Cu2BeSnS4 (space group I-42m), Cu on Sn's site, in the growth that favours it most; r2SCAN with HSE06 band edges (remark: further charges may be stable); formation energy at the VBM for charge state +1: 1.51 eV; formation energy at the VBM for charge state -1: 1.89 eV; formation energy at the VBM for charge state -2: 3.08 eV; formation energy at the VBM for charge state -3: 4.80 eV
B4 ZnO, pair made of a magnesium substitutional on zinc and the zinc vacancy (Mg<sub>Zn</sub>–V<sub>Zn</sub>); HSE; total magnetization for charge state q = +1: 3 μB; total magnetization for charge state q = 0: 2 μB; total magnetization for charge state q = -1: 1 μB; total magnetization for charge state q = -2: 0 μB
AgZn<sub>2</sub>AlS<sub>4</sub> (space group I-42m), silicon substitutional on aluminum (Si<sub>Al</sub>), under the most favorable growth conditions for the defect; r2SCAN with HSE06 band edges; formation energy at the VBM for charge state +1: -1.13 eV; formation energy at the VBM for charge state -1: 4.86 eV
Cu<sub>2</sub>ScGaO<sub>4</sub> (space group P-3m1), nitrogen substitutional on oxygen (N<sub>O</sub>), 2d (1/3, 2/3, z) with z = 0.42, growth limit where the defect's ΔH<sub>f</sub> is lowest; r2SCAN with HSE06 band edges (remark: further charges may be stable); formation energy at the VBM for charge state 0: 3.58 eV; formation energy at the VBM for charge state -1: 4.16 eV
C7H3AgN2O6 (0 0 1) (space group P2_1/c), O termination above Ag; r2SCAN+rVV10; surface energy: 0.39 J/m²
(101)-oriented Cs<sub>2</sub>CrO<sub>4</sub> surface (space group Pnma), terminated by O over O, from the bulk band edges; r²SCAN; electron affinity: 3.11 eV
Cd<sub>2</sub>ZnTe<sub>3</sub> (space group Cc), antisite tellurium on the cadmium sublattice (Te<sub>Cd</sub>), position 4a, x/a = 0.0, y/b = 0.25, z/c = 0.5; r2SCAN+rVV10 with HSE06 band edges; (1−/2−) thermodynamic transition level above the valence band edge: 1.42 eV; (1−/2−) thermodynamic transition level below the conduction band edge: 0.34 eV
FeSb<sub>2</sub>F<sub>12</sub> (space group P-1); r2SCAN+U+rVV10; layer thickness z<sub>max</sub> − z<sub>min</sub> from atomic coordinates: 7.34 Å; repeat distance per layer in the bulk: 8.12 Å; shortest interlayer contact: 2.81 Å
Cd<sub>0.861</sub>Pb<sub>0.139</sub>Se (space group P6<sub>3</sub>mc), configurationally random alloy; r2SCAN+rVV10; ΔH<sub>f</sub>: -0.67 eV per atom
Sr<sub>3</sub>SnAs<sub>4</sub> (space group Pnma), phosphorus substitutional on arsenic (P<sub>As</sub>), Wyckoff 4c, x = 0.18, y = 0.25, z = 0.79, in the chemical potential limit that most favors the defect; r2SCAN+rVV10 with HSE06 band edges; formation energy with the Fermi level at midgap: 0.03 eV
21R-SiC, silicon self-interstitial (Si<sub>i</sub>); r2SCAN with HSE06 band edges (remark: further charges may be stable); ZPL (h⁺ capture at q = +3): 1.49 eV; Franck–Condon shift for hole capture at charge +3: 0.19 eV; average phonon energy ⟨ħω⟩ for hole trapping at a defect of charge +3: 92 meV; lower-bound estimate of the Huang–Rhys parameter S for hole trapping in charge state +3: 2.0; classical NMP hole-capture barrier (initial charge state +3): 2.25 eV; luminescence band maximum for radiative capture of a hole by the defect with charge +3: 1.30 eV
Ba<sub>2</sub>MnO<sub>3</sub> (space group C2/c); r2SCAN+U; ΔH<sub>f</sub>: -2.60 eV per atom
Sc<sub>5</sub>Ge<sub>0.75</sub>Ga<sub>2.25</sub> (space group P6<sub>3</sub>/mcm), configurationally random alloy; r²SCAN; ΔH<sub>f</sub>: -0.68 eV per atom
ScPSe<sub>2</sub>S<sub>2</sub> (space group P-1); r2SCAN+rVV10; ΔH<sub>f</sub>: -0.98 eV per atom
MgGaVO4 (space group Imma), (001) facet, terminated by Ga over V2O4, from the bulk band edges; HSE; IP: 5.64 eV
LaO(NO<sub>3</sub>) (space group Pcca); HSE; theoretical bandgap in the monolayer limit: 5.03 eV